First-principles data

Within r2SCAN+rVV10, Fm-3m VN(100) grown on I4/m Ba2CaWO6(001) (remark: this method failed a lab check: work of separation) is found to have a work of separation of 2.09 J m⁻².